DFT results

| compound | space group | case | method | remark | result |
|---|---|---|---|---|---|
| Ni₂Si | Pnma, orthorhombic | Hᵢ migration, no tunneling, in the slowest direction, along [100] | r2SCAN + harmonic transition-state theory | not checked against measurements; reaching this path from the most stable site may cost more | log₁₀ D (D in m²/s) at 100 °C -13.2; log₁₀ D (D in m²/s) at 400 °C -10.0; log₁₀ D (D in m²/s) at 800 °C -8.6; activation energy for diffusion from the Arrhenius slope at 400 °C 0.52 eV; common logarithm of the diffusion frequency factor D₀ in m²/s at 400 °C -6.1 |
| reaction 2 RuH2(PF3)4(g) + 3 SiHCl3(g) + H2(g) → Ru2Si3(s) + 8 PF3(g) + 9 HCl(g) | - | - | r2SCAN+rVV10//rev-vdW-DF2 | this method missed its lab check, putting depositions too far uphill | reaction energy (electronic) 10.31 eV; Gibbs free energy change at 200 °C for gaseous reactants and products each at 1 bar 2.00 eV; Gibbs free energy change at 300 °C for gaseous reactants and products each at 1 bar 0.40 eV; Gibbs free energy change at 400 °C for gaseous reactants and products each at 1 bar -1.17 eV |
| loss of PF₃ from IrH(PF₃)₂ to give IrH(PF₃) in the gas phase | - | - | ωB97M-V//ωB97X-D3(BJ) | not checked against measurements | BDE(0 K) 1.95 eV |
| addition channel of the gas-phase MoO₂F₂ + HCl reaction leading to MoO(OH)ClF₂ | - | - | r2SCAN-D4//ωB97X-D3(BJ) | not checked against measurements | ΔHr(T = 298 K) -38.2 kJ mol⁻¹ |